Calculated properties

compound, space group, system, method, remark, result, experiment
hexagonal Ag₅Sn, "P6̄2m, no. 189", "+2% equibiaxial strain in (0001), other strain components zero", HSE06, -, calculated band gap 0.00 eV, -
Ta2IrCo3, R-3m, -, HSE06, -, density of states within about 0.2 eV of the Fermi level 0.488 states/eV per atom; spin polarisation near the Fermi level -2.69 %; largest spin moment on one atom 2.088 μB, -
Ti3WN2, Imm2, -, PET-OMat-S (machine-learned potential), -, volume 12.5 Å³ per atom, -
Sr2AgO2I, R-3m, -, PET-MAD-S 1.6 (machine-learned potential), -, lowest optical phonon at the zone centre (negative if imaginary) 52.91 cm⁻¹; mean lattice thermal conductivity at 300 K 4.389 W/(m K); lattice thermal conductivity across the c axis at 300 K 4.709 W/(m K); lattice thermal conductivity along the c axis at 300 K 3.749 W/(m K); mean lattice thermal conductivity at 300 K with a single isotope of each element 4.412 W/(m K), -
HP-LaPdSn, -, +4.5% axial strain in the [112̄0] direction, CHGNet 0.3.0 (machine-learned potential), -, volume 24.8 Å³ per atom, -
tetragonal YTiWIr₂, "I4̄m2, no. 119", -, r²SCAN, -, "density of states within about 0.2 eV of the Fermi level 0.631 states/eV per atom; Drude plasma energy (mean over directions) 3.987 eV; Drude plasma energy (in the basal plane) 4.239 eV; Drude plasma energy (along c) 3.428 eV; resistivity times mean free path, ρλ (mean over directions) 13.59 10⁻¹⁶ Ω m²; resistivity times mean free path, ρλ (in the basal plane) 12.27 10⁻¹⁶ Ω m²", -
wurtz-stannite AgCd₂GaSe₄, -, -, PBEsol, -, bulk modulus 55 GPa, -
rocksalt CdS, -, +1% axial strain in the [110] direction, QSGW, -, calculated band gap 1.48 eV, unstrained CdS (P63mc): band gap = 2.4 eV (bulk)
tetragonal WRu₃, "P4/mmm, no. 123", -, PET-MAD-S 1.6 (machine-learned potential), without LO-TO splitting, top optical phonon 205 cm⁻¹, -
monoclinic Ru₄As₆BiP, "Cm, no. 8", -, LDA, doubtful: the gap is so narrow that the bands may be inverted, hole mass (harmonic mean over directions) 0.289 m_e, -
tetragonal YFe₂Si₂, "I4/mmm, no. 139", -, SevenNet-l3i5 (machine-learned potential), -, volume 15.0 Å³ per atom, -
Cd4HgS5, I-4m2, -, PBEsol, -, hole mass (harmonic mean over directions) 0.216 m_e; shear modulus (Hill average) 17.27 GPa; Young's modulus (Hill average) 47.37 GPa; elastic constant C11 90.60 GPa; elastic constant C12 38.61 GPa, -
tetragonal GaAlAs₂, "I4̄2d, no. 122", fixed GaAlP₂ cell, r²SCAN, -, mean distance to the nearest neighbour 2.367 Å; mean distance from the As site to its 4 nearest neighbours 2.367 Å, -
tetragonal SrMg₂Si₂, "I4/mmm, no. 139", fixed BaMg₂Si₂ cell, PBEsol, doubtful: two programs disagree under PBEsol, "Drude plasma energy (mean over directions) 3.026 eV; resistivity times mean free path, ρλ (mean over directions) 30.91 10⁻¹⁶ Ω m²; resistivity times mean free path, ρλ (along c) 29.05 10⁻¹⁶ Ω m²", -
LiAu2SbS4, I-4, -, PET-OMat-S (machine-learned potential), -, volume 23.4 Å³ per atom, -
monoclinic Hf₂Pt₂Se₇Te, "Pm, no. 6", -, PET-OMAD-S (machine-learned potential), doubtful: it includes the strain energy of another functional's geometry, energy of formation -0.76 eV per atom, -